DFT results

Al2Ga2P3As [P3m1] | DFT-r2SCAN | photon energy at which the absorption coefficient reaches 10 μm⁻¹ 3.083 eV | reflectivity at 589 nm 28.68 % | refractive index at a wavelength of 589 nm 3.306 | imaginary refractive index (589 nm) 0.006 | refractive index at a wavelength of 193 nm 1.637 | imaginary refractive index (193 nm) 2.919